With MS0, we obtain for the point defect Ta_Ca in SrCaRh2Ge2 (space group P4mm) (1 out of 4) (remark: doubtful: it includes the strain energy of another functional's geometry) a substitutional energy of 1.95 eV.
With MACE-MPA-0 (machine-learned potential), we obtain for the point defect Pb_Mg in Mg3Ru3Ga2B (space group P31m) (1 out of 9) a substitutional energy of 1.74 eV.
With MACE-MPA-0 (machine-learned potential), we obtain for Al substituting for Mg in MgPt2 (space group I41/amd) (1 in 8) a substitutional energy of -0.45 eV.
Calculations on Sb substituting for P (site 1 of 3) in AlB4P3As2 (space group R3m) (1 in 12) with PBEsol yield a substitutional energy of 1.62 eV.
Calculations on Cu substituting for Ga in chalcopyrite AgGaSe2 (space group I-42d) (1 in 8) with PET-OMat-S+D3(BJ) (machine-learned potential) yield a substitutional energy of 1.85 eV.
With HSE06, we obtain for Mg substituting for Ca in Ca2LaAl9 (space group R-3m) (1 in 8) a substitutional energy of 1.01 eV.
With PBEsol, we obtain for the point defect Ca_Mg in MgMoRh2 (space group P4/mmm) (1 out of 8) a substitutional energy of 1.10 eV.
Calculations on the point defect Ge_S (2-fold site) in stibnite antimony trisulfide (space group Pnma) (1 out of 24) with rVV10 yield a substitutional energy of 1.65 eV.
With HSE06, we obtain for the point defect Ta_Ti (site 1 of 3) in ZrTi3Pt4Si4 (space group Pm) (1 out of 6) (remark: doubtful: it includes the strain energy of another functional's geometry) a substitutional energy of 0.79 eV.
With HSE06, we obtain for the point defect Cd_Al (next to 8 Al, 2 Sc and 2 Ti) in ScTiAl6 (space group P4/mmm) (1 out of 24) a substitutional energy of 0.49 eV.
Calculations on the point defect Fe_Pd in L12 Pd3Sn (space group Pm-3m) (1 out of 24) with r2SCAN (remark: doubtful) yield a substitutional energy of 1.07 eV.
Calculations on the point defect Pb_Zr (site 1 of 3) in HfZr5N6 (space group P-6m2) (1 out of 20) with PBEsol yield a substitutional energy of 7.12 eV.
With LAK, we obtain for the point defect Au_Si in pyrite-type SiN2 (1 out of 8) (remark: doubtful: it includes the strain energy of another functional's geometry) a substitutional energy of 8.32 eV.
Calculations on the point defect Tl_Hg (site 3 of 4) in CdHg2Te3 (space group Pm) (1 out of 8) with r2SCAN+D4 (remark: doubtful: this method may have relaxed the cell to another structure than the given one) yield a substitutional energy of 0.41 eV.
With SevenNet-0 (machine-learned potential), we obtain for the point defect Sn_Nb in Ti2NbB4 (space group Immm) (1 out of 5) a substitutional energy of 3.49 eV.
Calculations on the point defect Ti_Zr in ZrPd2Cu (space group Pmmn) (1 out of 8) with MACE-MPA-0 (machine-learned potential) yield a substitutional energy of 0.49 eV.